encounter complex for gas-phase conversion of MoH2Cl2 and SiH4 into MoH3Cl and SiH3Cl by ligand exchange, triplet state | ωB97X-D3(BJ) | Si-Cl distance (bond that the reaction forms) 3.40 Å | Si-Cl Mayer bond order (bond that the reaction forms) 0.00
transition state for the gas-phase ligand-exchange reaction SnCl2 + SiF4 → SnClF + SiClF3, singlet PES, step 2/2 | ωB97X-D3(BJ) | Si-Cl distance (bond that the reaction forms) 2.07 Å | Si-Cl Mayer bond order (bond that the reaction forms) 1.03